First-principles data

[r²SCAN] Au4Sn2BiSb (F222) (remark: doubtful: it includes the strain energy of another functional's geometry): relative energy vs. I4/mmm ordering = -3.138 meV per atom
[HSE03] Ba₄SbTe₂I (Cmme, No. 67) (remark: doubtful: it includes the strain energy of another functional's geometry): relative energy vs. I4/mmm ordering = 15.42 meV per atom
[LAK] Au₂Cu (Cmcm, No. 63) (remark: doubtful: it includes the strain energy of another functional's geometry): relative energy vs. I4/mmm ordering = 20.88 meV per atom
[PET-OMat-S (machine-learned potential)] Sc₆CoNi (Pmmm, No. 47): relative energy vs. I4/mmm ordering = -1.840 meV per atom
[vdW-DF2] Fe5CoRh2 (P42/mmc) (remark: doubtful: it includes the strain energy of another functional's geometry): relative energy vs. I4/mmm ordering = -10.77 meV per atom
[BEEF-vdW] Pb2CdSnTe4 (Cmme) (remark: doubtful: it includes the strain energy of another functional's geometry): relative energy vs. I4/mmm ordering = -7.908 meV per atom
[WC] TaNb2W5 (Amm2) (remark: doubtful: it includes the strain energy of another functional's geometry): relative energy vs. I4/mmm ordering = -2.867 meV per atom
[AM05] PtRhNiAl₃ (P4mm, No. 99) (remark: doubtful: it includes the strain energy of another functional's geometry): relative energy vs. I4/mmm ordering = 6.913 meV per atom
[HSE] SnCd3Se4 (P2/c) (remark: doubtful: it includes the strain energy of another functional's geometry): relative energy vs. I4/mmm ordering = -14.24 meV per atom
[r²SCAN] Li₃UO₄ (P2/c, No. 13) (remark: doubtful: it includes the strain energy of another functional's geometry): relative energy vs. I4/mmm ordering = 60.52 meV per atom
[DFT-LDA] Ca₄Zn₂N₂BiSb (P4/mmm, No. 123), P4/mmm atomic arrangement with 100% mixed pairs (remark: doubtful: it includes the strain energy of another functional's geometry): relative energy vs. I4/mmm ordering = -0.873 meV per atom
[MACE-MPA-0 (machine-learned potential)] Ta₃HfO₈ (Pmmm, No. 47): relative energy vs. I4/mmm ordering = -0.304 meV per atom
[r2SCANh] Ca4BiTe2Br (P2) (remark: doubtful: it includes the strain energy of another functional's geometry): relative energy vs. I4/mmm ordering = 8.937 meV per atom
[r²SCAN] Pt₂Ag (Cmcm, No. 63) (remark: doubtful): relative energy vs. I4/mmm ordering = 12.14 meV per atom
[HSE] TiNbRh6In4 (Cmmm) (remark: doubtful: it includes the strain energy of another functional's geometry): relative energy vs. I4/mmm ordering = 3.563 meV per atom
[HISS] Ti₂Ag (Cmmm, No. 65) (remark: doubtful: it includes the strain energy of another functional's geometry): relative energy vs. I4/mmm ordering = 49.31 meV per atom
[PET-MAD-S 1.6 (machine-learned potential)] Sc₄SiSe₂S (Cmmm, No. 65): relative energy vs. I4/mmm ordering = 8.595 meV per atom